Computed values

With r²SCAN, we obtain for an O atom (bonded to 3 In; 3.19 Å from the defect) at interstitial H (charge -1; as H on metal; nearest metals Zn at 1.7 Å, In at 2.2 Å, In at 2.2 Å, Ga at 2.9 Å and In at 3.3 Å) in amorphous InGaZnO4 of low density (4.75 g/cm³) (remark: such values missed their lab check; a learned potential made the glass; usually not the lowest form at this charge; includes a lasting rearrangement of the glass) a ¹⁷O C_Q of 4.19 MHz and an electric field gradient asymmetry parameter of 0.63.